crystal  symmetry  case  method  remark  formation energy per atom [eV atom⁻¹]  measured
Mo2WS6  Cm  atomically thin sheet, layer number N = 1  PBE+D3(BJ)  -  -0.91  -
Hf4SeS7  -  atomically thin sheet  GGA-PBEsol  -  -1.58  -
Pt2GeSi  Pmn2_1  -  vdW-DF-cx  doubtful: it includes the strain energy of another functional's geometry  -0.53  -
SnC2Si5  Cm  -  MACE-MPA-0 (machine-learned potential)  -  0.19  -
ScCuAsCl  R3m  -  PET-OMat-S (machine-learned potential)  doubtful: it includes the strain energy of another functional's geometry  -0.76  -
zinc-blende AlP  -  -  MACE-MPA-0 (machine-learned potential)  -  -0.63  formation enthalpy -39.8 kcal/mol (298 K)
ZrRb2F6  P-3m1  -  PW91  -  -3.71  -
Mg3ZnSiGeO8  P3m1  -  MACE-MPA-0+D3(BJ) (machine-learned potential)  -  -2.52  -